Simulation summary

According to DFT (PBEsol), a (100)-oriented surface of Au2PrSi2 (I4/mmm) (4.2 Å film) has a spin polarisation near the Fermi level of 78.72 % and a largest local magnetic moment (spin contribution) of 2.176 Bohr magnetons.

At the r2SCAN meta-GGA level, the neutral point defect V(F) in PdF2-type CoF2 (24-atom cell) (remark: not the ground state) shows a spin polarisation near the Fermi level of -99.98 %, a M_tot per cell of 23 Bohr magnetons and a largest local magnetic moment (spin contribution) of 2.701 Bohr magnetons.

According to HSE06 hybrid DFT, LaMn2BSi2 (P4/mmm) (remark: doubtful: the cells may be in different spin or electronic states, so their differences needn't come from the stated change) has a spin polarisation near the Fermi level of 44.30 % and a largest local magnetic moment (spin contribution) of 1.430 Bohr magnetons.

According to HSE06 hybrid DFT, a neutral Pt vacancy in FeIr6Pt (P4/mmm) (32-atom cell) (remark: doubtful: the cells may be in different spin or electronic states, so their differences needn't come from the stated change) has a spin polarisation near the Fermi level of 0.70 % and a M_tot per cell of 18.73 Bohr magnetons.

According to DFT (PBEsol), the point defect Cr(W) (site 1 of 2) in Ir5W4Mg (P4/mmm) (1 in 16) has a spin polarisation near the Fermi level of -0.45 % and a largest local magnetic moment (spin contribution) of 0.893 Bohr magnetons.

At the DFT-LDA level, a (110)-oriented film of Zn3Ni2Pd (about 8 Å thick, with Mn for the outermost Ni) shows a spin polarisation near the Fermi level of -23.05 % and a largest local magnetic moment (spin contribution) of 3.423 Bohr magnetons.

According to r2SCAN meta-GGA, the (110) surface of Fe2AgAl3 (P4/mmm) (8.1 Å film) (remark: doubtful) has a spin polarisation near the Fermi level of -28.12 %.

At the r2SCAN meta-GGA level, a (110)-oriented surface of Co4RuZr5 (P4/mmm) (4.5 Å film) (remark: doubtful) shows a spin polarisation near the Fermi level of -23.99 %.

At the r2SCAN+rVV10 level, a (0001)-oriented surface of NiPt3Co2 (P-3m1) (12.9 Å film) (remark: doubtful) shows a spin polarisation near the Fermi level of -60.35 %.

At the EV93 level, Rh2CeGe2 (I4/mmm) (remark: doubtful) shows a spin polarisation near the Fermi level of 47.29 % and a largest local magnetic moment (spin contribution) of 0.681 Bohr magnetons. Experiment gives it an ordered moment of 2.15 μB (for Ce).

At the MS1 level, the (10-10) surface of Mg6MnGa2 (P-62m) (13.9 Å film) (remark: not the ground state; doubtful) shows a spin polarisation near the Fermi level of -22.37 %.

At the HISS level, Ga5Co4Rh (P4/mmm) (remark: doubtful) shows a spin polarisation near the Fermi level of -31.15 %.